Computed values

r2SCAN meta-GGA gives Mo3Fe4Si4 (space group Immm) a volume of 13.1 A^3/atom. r2SCAN meta-GGA predicts that Ba3RhAs3 (space group C2/m, no. 12) has a volume of 30.3 A^3/atom.